Simulation summary

Task: estimate the transition-state theory on r²SCAN+rVV10 result for the reaction C4H9S* + NH3 → BuSH + NH2* at a full inhibitor layer of butanethiol (bound by BuSH → C4H9S* + ½ H2; 6.1 per nm²) on bare (111) face of copper (1.48 nm² supercell, gas pressure 10 Pa) (remark: this method missed its lab check on layers' densities and losses; a higher saddle may lie on the way).
Answer: log k_b (base 10, backward reaction, s⁻¹) at 250 °C 12.8 and log10 of the reaction probability per impingement at T = 250 °C -21.2

Q: What does transition-state theory on rev-vdW-DF2//r²SCAN+rVV10 give for the reaction MoCl5 → MoCl4* + Cl* at a full inhibitor layer of (dimethylamino)trimethylsilane (bound by SiMe3(NMe2) → SiC5H14N* + ½ H2; 2.0 per nm²) on bare (110) face of tungsten (1.48 nm² supercell, gas pressure 10 Pa) (remark: not checked against measurements; from a constrained structure, not a true saddle; the inhibitors move aside, over an unknown barrier; with estimated vibrations)?
A: The log k_b (base 10, backward reaction, s⁻¹) at 400 °C is 11.8.

Q: What does transition-state theory on r²SCAN+rVV10 give for the reaction C6H13S* + H2 → HexSH + H* at a full inhibitor layer of hexanethiol (bound by HexSH → C6H13S* + ½ H2; 5.7 per nm²) on bare (0001) face of ruthenium (1.57 nm² supercell, gas pressure 10 Pa) (remark: this method missed its lab check on layers' densities and losses; a higher saddle may lie on the way; a lower path may exist)?
A: The log k_b (base 10, backward reaction, s⁻¹) at 250 °C is 12.3 and the log10 of the reaction probability per impingement at T = 250 °C is -17.0.

Q: What does transition-state theory on optB88-vdW//r²SCAN+rVV10 give for the reaction O-H* + HfCp(NMe2)3 → O-Hf(C5H5)(NMe2)2* + HNMe2 (HfCp(NMe2)3 = (cyclopentadienyl)tris(dimethylamido)hafnium) at a full inhibitor layer of bis(dimethylamino)dimethylsilane (bound by SiMe2(NMe2)2 + H* → SiC4H12N* + C2H7N; 2.1 per nm²) on amorphous SiO₂ surface with an OH density of 4.1 nm⁻² (1.45 nm² supercell, gas pressure 10 Pa) (remark: not checked against measurements; an unconfirmed saddle; includes a rearrangement of the surface; one patch of a glass that a learned potential made; the slab has a lower form; with estimated vibrations)?
A: The log k_b (base 10, backward reaction, s⁻¹) at 250 °C is 5.9.

Q: What does transition-state theory on optB88-vdW//r²SCAN+rVV10 give for the reaction Mo(NtBu)2(NMe2)2 → Mo(NtBu)2(NMe2)* + NMe2* (Mo(NtBu)2(NMe2)2 = bis(tert-butylimido)bis(dimethylamido)molybdenum) at a full inhibitor layer of pyridine (bound by pyridine → C5H4N* + ½ H2; 4.6 per nm²), less one molecule per cell, on bare Mo(110) (1.54 nm² cell, gas at 10 Pa) (remark: not checked against measurements; from a constrained structure, not a true saddle; the top may be a constrained point on the way into the layer; with estimated vibrations)?
A: The log k_b (base 10, backward reaction, s⁻¹) at 250 °C is -1.1 and the log10 of the reaction probability per impingement at T = 250 °C is -22.0.

Task: estimate the transition-state theory on rev-vdW-DF2//r²SCAN+rVV10 result for the reaction N-H* + MoOCl4 → N-MoOCl3* + HCl on AlN(0001) with 0.75 ML NH₂ + 0.25 ML NH₃ on the surface Al atoms (1.00 nm² supercell, gas pressure 10 Pa) (remark: this method missed its lab check on sticking probabilities; other bonds change too; the adsorbed by-product has given its proton to another atom; the polar slab has an unscreened field).
Answer: log k_b (base 10, backward reaction, s⁻¹) at 250 °C 4.3

Task: estimate the transition-state theory on r²SCAN+rVV10 result for the reaction RuO4 → RuO4* (in which the surface's Si-N bond parts) on amorphous Si₃N₄ with surface densities of 4.3 NH₂ and 4.3 NH per nm² (1.16 nm² supercell, gas pressure 10 Pa) (remark: this method missed its lab check on sticking probabilities; an unconfirmed saddle; its edge-sharing tetrahedra may be unusually reactive; its electronic state is in doubt; one patch of a glass that a learned potential made; the slab has a lower form; with estimated vibrations).
Answer: log k_b (base 10, backward reaction, s⁻¹) at 250 °C -5.5

Task: estimate the transition-state theory on rev-vdW-DF2//r²SCAN+rVV10 result for the reaction RuO4 → RuO4 (which only trades O with the surface, and is left with no bond to it) on amorphous MoO3 with 4.1 OH per nm² (a model of molybdenum's native oxide) (1.46 nm² cell, gas at 10 Pa) (remark: this method missed its lab check on sticking probabilities; a product has no bond to the surface, and might desorb; an upper limit; from a constrained structure, not a true saddle; one patch of a glass that a learned potential made; with estimated vibrations).
Answer: log k_b (base 10, backward reaction, s⁻¹) at 250 °C 3.4

Q: What does transition-state theory on r²SCAN+rVV10 give for the reaction MoO2Br2 → MoO2Br* + Br* at a full inhibitor layer of acetylacetone (enol) (bound by Hacac → C5H7O2* + ½ H2; 3.4 per nm²), less one molecule per cell, on clean (100) surface of TiN (1.78 nm² supercell, gas pressure 10 Pa) (remark: not checked against measurements; from a constrained structure, not a true saddle; the top may be a constrained point on the way into the layer; with estimated vibrations)?
A: The log k_b (base 10, backward reaction, s⁻¹) at 400 °C is -13.0 and the log10 of the reaction probability per impingement at T = 400 °C is 0.0.

Q: What does transition-state theory on HSE06-D3(BJ)//r²SCAN+rVV10 give for the reaction O-H* + WOCl4 → O-WOCl3* + HCl on amorphous Al₂O₃ surface with an OH density of 7.2 nm⁻² (1.11 nm² supercell, gas pressure 10 Pa) (remark: r2SCAN+rVV10 missed its lab check on sticking probabilities; a higher saddle may lie on the way; one patch of a glass that a learned potential made; other bonds change too; the slab has a lower form)?
A: The log k_b (base 10, backward reaction, s⁻¹) at 250 °C is 7.7 and the log10 of the reaction probability per impingement at T = 250 °C is 0.0.

Q: What does transition-state theory on r²SCAN+rVV10 give for the reaction O-H* + SiMe2(NMe2)2 → O-SiMe2(NMe2)* + HNMe2 (with further changes of bonds; SiMe2(NMe2)2 = bis(dimethylamino)dimethylsilane) on amorphous WO₃ with an OH density of 4.1 nm⁻², as a model of native W oxide (1.46 nm² supercell, gas pressure 10 Pa) (remark: this method missed its lab check on sticking probabilities; a lower path may exist; one patch of a glass that a learned potential made; other bonds change too; the saddle may be that of another motion)?
A: The log k_b (base 10, backward reaction, s⁻¹) at 250 °C is 3.4 and the log10 of the reaction probability per impingement at T = 250 °C is 0.0.

Task: estimate the transition-state theory on rev-vdW-DF2//r²SCAN+rVV10 result for the reaction HfCl4 → HfCl3* + Cl* at a full inhibitor layer of trimethoxy(propyl)silane (bound by Si(nPr)(OMe)3 → SiC5H13O2* + CH3O*; 1.3 per nm²) on bare C54-TiSi2(001) (1.57 nm² cell, gas at 10 Pa) (remark: not checked against measurements; from a constrained structure, not a true saddle; the inhibitors move aside, over an unknown barrier; the slab has a lower form; with estimated vibrations).
Answer: log k_b (base 10, backward reaction, s⁻¹) at 250 °C 9.7 and log10 of the reaction probability per impingement at T = 250 °C 0.0

Task: estimate the transition-state theory on r²SCAN+rVV10 result for the reaction O-H* + Hf(NMe2)4 → O-Hf(NMe2)3* + HNMe2 (Hf(NMe2)4 = tetrakis(dimethylamido)hafnium) at a full inhibitor layer of pyridine (bound by pyridine + H* → C5H6N*; 1.4 per nm²) on amorphous TiO₂ surface with an OH density of 4.1 nm⁻² (1.46 nm² supercell, gas pressure 10 Pa) (remark: not checked against measurements; from a constrained structure, not a true saddle; includes a rearrangement of the surface; one patch of a glass that a learned potential made; the reference layer relaxed to a lower form; with estimated vibrations).
Answer: log k_b (base 10, backward reaction, s⁻¹) at 250 °C 4.0

Task: estimate the transition-state theory on rev-vdW-DF2//r²SCAN+rVV10 result for the reaction [C2H5O]* + MoCl5 → Cl* + [C2H5O]MoCl4 at a full inhibitor layer of ethanol (bound by EtOH + OH* → C2H5O* + H2O; 4.7 per nm²), less one molecule per cell, on amorphous Ta₂O₅ surface with an OH density of 4.7 nm⁻² (1.27 nm² supercell, gas pressure 10 Pa) (remark: not checked against measurements; from a constrained structure, not a true saddle; in the adsorbed product the ligand only bridges to the surface; one patch of a glass that a learned potential made; the slab has a lower form; the top may be a constrained point on the way into the layer; with estimated vibrations).
Answer: log k_b (base 10, backward reaction, s⁻¹) at 400 °C 6.3

Q: What does transition-state theory on rev-vdW-DF2//r²SCAN+rVV10 give for the reaction O-H* + HfCp(NMe2)3 → O-Hf(C5H5)(NMe2)2* + HNMe2 (HfCp(NMe2)3 = (cyclopentadienyl)tris(dimethylamido)hafnium) on hydroxylated m-ZrO₂(1̄11) with 4.5 × 10¹⁴ bridging OH/cm² (1.33 nm² supercell, gas pressure 10 Pa) (remark: this method missed its lab check on sticking probabilities; a lower, reacted state exists)?
A: The log k_b (base 10, backward reaction, s⁻¹) at 250 °C is -10.7 and the log10 of the reaction probability per impingement at T = 250 °C is -2.4.

Task: estimate the transition-state theory on HSE06-D3(BJ)//r²SCAN+rVV10 result for the reaction [C5H9O2]* + Hf(NMe2)4 → NMe2* + [C5H9O2]Hf(NMe2)3* (Hf(NMe2)4 = tetrakis(dimethylamido)hafnium) at a full inhibitor layer of pivalic acid (bound by tBuCOOH + OH* → C5H9O2* + H2O; 3.3 per nm²) on amorphous HfO₂ surface with an OH density of 6.7 nm⁻² (1.19 nm² supercell, gas pressure 10 Pa) (remark: not checked against measurements; a chelated product may be lower; a higher saddle may lie on the way; a product has no bond to the surface, and might desorb; an unconfirmed saddle; one patch of a glass that a learned potential made; with estimated vibrations).
Answer: log k_b (base 10, backward reaction, s⁻¹) at 250 °C 2.1

Task: estimate the transition-state theory on r²SCAN+rVV10 result for the reaction Hf(NMe2)4 → C8H23HfN4* + H* (by C-H scission; Hf(NMe2)4 = tetrakis(dimethylamido)hafnium) at a full inhibitor layer of ethanol (bound by EtOH → C2H5O* + ½ H2; 4.2 per nm²) on bare Pt(111) (1.67 nm² cell, gas at 10 Pa) (remark: not checked against measurements; from a constrained structure, not a true saddle; the reference layer relaxed to a lower form; with estimated vibrations).
Answer: log k_b (base 10, backward reaction, s⁻¹) at 250 °C 7.3 and log10 of the reaction probability per impingement at T = 250 °C -0.8

Q: What does transition-state theory on HSE06-D3(BJ)//r²SCAN+rVV10 give for the reaction Si-H* + MoOF4 → Si-F* + MoHOF3 on Si(100) (2×1) reconstructed surface with every dimer atom capped by one H (1.18 nm² supercell, gas pressure 10 Pa) (remark: r2SCAN+rVV10 missed its lab check on sticking probabilities)?
A: The log k_b (base 10, backward reaction, s⁻¹) at 250 °C is 3.6 and the log10 of the reaction probability per impingement at T = 250 °C is -9.4.

Task: estimate the transition-state theory on optB88-vdW//r²SCAN+rVV10 result for the reaction MoO2Br2 → MoO2Br* + Br* on bare (0001) face of cobalt (0.84 nm² supercell, gas pressure 10 Pa) (remark: r2SCAN+rVV10 missed its lab check on sticking probabilities).
Answer: log k_b (base 10, backward reaction, s⁻¹) at 250 °C 10.3

Q: What does transition-state theory on optB88-vdW//r²SCAN+rVV10 give for the reaction O-H* + Ru(EtCp)(dmpd) → O-Ru(EtCp)* + Hdmpd (Ru(EtCp)(dmpd) = (2,4-dimethylpentadienyl)(ethylcyclopentadienyl)ruthenium) on Cu₂O(100) model of the Cu native oxide, with 5.6 bridging OH sites per nm² (1.43 nm² supercell, gas pressure 10 Pa) (remark: r2SCAN+rVV10 missed its lab check on sticking probabilities; the saddle may be that of another motion)?
A: The log k_b (base 10, backward reaction, s⁻¹) at 250 °C is 7.6 and the log10 of the reaction probability per impingement at T = 250 °C is -6.7.